{"formula": "cubic NbVF6", "sg": "Fm-3m, #225", "xc": "HSE06 hybrid DFT", "high-frequency dielectric constant ε∞": 2.69, "n": 1.64, "birefringence δ": 0.000, "normal-incidence reflectivity from ε∞": 0.059, "αel [Å³ per formula unit]": 11.3}
{"formula": "orthorhombic Ge(PO4)F", "sg": "Pnma, #62", "xc": "r2SCAN meta-GGA", "high-frequency dielectric constant ε∞": 2.78, "phonon contribution to the static permittivity": 4.65, "n": 1.67, "birefringence δ": 0.073, "normal-incidence reflectivity from ε∞": 0.063, "αel [Å³ per formula unit]": 6.81}
{"formula": "orthorhombic YSi3N5", "sg": "P2_12_12_1, #19", "xc": "r2SCAN meta-GGA", "high-frequency dielectric constant ε∞": 4.81, "phonon contribution to the static permittivity": 10.0, "n": 2.19, "birefringence δ": 0.010, "normal-incidence reflectivity from ε∞": 0.140, "αel [Å³ per formula unit]": 13.6}
{"formula": "NaErGeO4", "sg": "Pnma", "xc": "r2SCAN meta-GGA", "high-frequency dielectric constant ε∞": 3.08, "phonon contribution to the static permittivity": 5.18, "n": 1.75, "birefringence δ": 0.042, "normal-incidence reflectivity from ε∞": 0.075, "αel [Å³ per formula unit]": 9.24}
{"formula": "tetragonal BaIn2Te4", "sg": "P4/nbm, #125", "xc": "r2SCAN and r2SCAN+rVV10", "high-frequency dielectric constant ε∞": 7.50, "phonon contribution to the static permittivity": 3.84, "n": 2.74, "birefringence δ": 0.421, "normal-incidence reflectivity from ε∞": 0.216, "αel [Å³ per formula unit]": 42.8}
{"formula": "Na3BeAlSi2O8", "sg": "P21212", "xc": "r2SCAN meta-GGA", "high-frequency dielectric constant ε∞": 2.39, "phonon contribution to the static permittivity": 3.32, "n": 1.55, "birefringence δ": 0.005, "normal-incidence reflectivity from ε∞": 0.046, "αel [Å³ per formula unit]": 13.5}
{"formula": "monoclinic Ca4SiN4", "sg": "P2_1/c, #14", "xc": "r2SCAN meta-GGA", "high-frequency dielectric constant ε∞": 5.24, "phonon contribution to the static permittivity": 9.79, "n": 2.29, "birefringence δ": 0.072, "normal-incidence reflectivity from ε∞": 0.154, "αel [Å³ per formula unit]": 18.7}
{"formula": "monoclinic Ba2Mg2P3", "sg": "C2/m, #12", "xc": "r2SCAN and r2SCAN+rVV10", "high-frequency dielectric constant ε∞": 8.12, "phonon contribution to the static permittivity": 8.39, "n": 2.85, "birefringence δ": 0.052, "normal-incidence reflectivity from ε∞": 0.231, "αel [Å³ per formula unit]": 31.0}
{"formula": "BaIn2Te2Se2", "sg": "Cccm", "xc": "HSE06 hybrid DFT", "high-frequency dielectric constant ε∞": 6.39, "n": 2.53, "birefringence δ": 0.471, "normal-incidence reflectivity from ε∞": 0.188, "αel [Å³ per formula unit]": 37.3}
{"formula": "rhombohedral InNb3(PO4)6", "sg": "R3, #146", "xc": "HSE06 hybrid DFT", "high-frequency dielectric constant ε∞": 3.06, "n": 1.75, "birefringence δ": 0.030, "normal-incidence reflectivity from ε∞": 0.074, "αel [Å³ per formula unit]": 47.4}
{"formula": "Al2Te5", "sg": "C2/m", "xc": "r2SCAN and r2SCAN+rVV10", "high-frequency dielectric constant ε∞": 10.0, "phonon contribution to the static permittivity": 14.1, "n": 3.17, "birefringence δ": 1.213, "normal-incidence reflectivity from ε∞": 0.270, "αel [Å³ per formula unit]": 40.7}
{"formula": "orthorhombic Zn3Ti2O7", "sg": "Cmc2_1, #36", "xc": "r2SCAN meta-GGA", "high-frequency dielectric constant ε∞": 5.74, "phonon contribution to the static permittivity": 60.8, "n": 2.40, "birefringence δ": 0.036, "normal-incidence reflectivity from ε∞": 0.169, "αel [Å³ per formula unit]": 17.9}
{"formula": "kieserite-type CoSeO4·H2O", "xc": "HSE06 hybrid DFT", "high-frequency dielectric constant ε∞": 2.92, "n": 1.71, "birefringence δ": 0.098, "normal-incidence reflectivity from ε∞": 0.068, "αel [Å³ per formula unit]": 8.96}
{"formula": "hexagonal Nd3NiAlS7", "sg": "P6_3, #173", "xc": "r2SCAN and HSE06", "high-frequency dielectric constant ε∞": 6.34, "phonon contribution to the static permittivity": 8.30, "n": 2.52, "birefringence δ": 0.021, "normal-incidence reflectivity from ε∞": 0.186, "αel [Å³ per formula unit]": 40.0}
{"formula": "orthorhombic Cu3TaTe2S2", "sg": "Cmm2, #35", "xc": "HSE06 hybrid DFT", "high-frequency dielectric constant ε∞": 6.51, "n": 2.55, "birefringence δ": 0.181, "normal-incidence reflectivity from ε∞": 0.191, "αel [Å³ per formula unit]": 29.1}
{"formula": "triclinic Mg2MnVO6", "sg": "P1, #1", "xc": "HSE06 hybrid DFT", "high-frequency dielectric constant ε∞": 5.63, "n": 2.37, "birefringence δ": 0.171, "normal-incidence reflectivity from ε∞": 0.166, "αel [Å³ per formula unit]": 14.4}